formula, case, functional, remark, ∠(F–W–O)_max [°]
gaseous WF5(OEt)⁺, "doublet, cation of: ethoxopentafluorotungsten", ωB97X-D3(BJ), the ion is at best metastable, 178